Calculated properties

Compound & System & Theory & Remark & Rice-Wang strengthening energy per solute atom (positive = strengthening, negative = embrittling), solute in its most stable site on either fracture surface [eV] & Change in work of separation per area, solute in the most favourable surface site on either side of the fracture [J/m2] & Segregation energy at the free surface for the solute in its preferred site on either fracture surface, zero at a substitutional site in bulk NiSi$_{2}$ (negative = segregates) [eV] \\
\hline
C1 (CaF2-type) NiSi$_{2}$ with S substituted on Ni sites at the Σ11 (113)[1$\bar{1}$0] symmetric tilt grain boundary & one solute atom per 0.72 nm² & r²SCAN & not checked against measurements & -2.10 & -0.47 & -4.09 \\